Computed values

1. C7H8KNO3 in P21/c: r2SCAN + SOC hole-band spin splitting 0.00 meV, valence-band linear Rashba/Dresselhaus spin-splitting coefficient 0.00 eV Å, spin splitting of the conduction band 0.00 meV, linear spin-splitting coefficient of the conduction band 0.00 eV Å